r2SCAN run on Ag2CaF8Zn in P-1, #2 finished: energy offset ΔE to the next same-spin valence band = 0.06 eV
r2SCAN run on Pt2Sc4Sn in P63/mmc, #194 finished: 5p orbital population per Sn atom (occupied states) = 3.3, barycentre of the filled part of the Sn 5p band referenced to the Fermi energy = -2.73 eV
r2SCAN run on C3Ge2N3Ti8 in P-3m1, #164 finished: ρλ along the worst axis = 44.5 ×10⁻¹⁶ Ω m²
r2SCAN run on INaO6Pt in P-31c, #163 finished: electron effective mass in the ab plane = 2.3 m_0, electron effective mass along the c axis = 7.2 m_0